Within DD-RSH-CAM, a hafnium substitutional on silicon in 4H-carborundum (space group P63mc) (at the 2a Wyckoff position with 4 C nearest neighbours, average distance 1.88 Å) is found to have a distance from the Hf atom to its nearest neighbour, C (charge 0) of 2.10 Å and a displacement of the Hf atom from the lattice site (charge 0) of 0.06 Å.